{"compound": "AlN", "system": "scandium atom occupying an aluminum lattice site, zero net charge", "method": "DFT (PBEsol)", "Sc-N bond length (3 nearest N atoms) [Å]": 2.03, "Sc–N bond-stretching stiffness for each of the 3 N atoms closest to Sc [eV/Å²]": 10.9, "Sc–N distance (4th nearest N atom) [Å]": 2.07, "k_stretch(Sc–N) for the 4th nearest N [eV/Å²]": 8.4}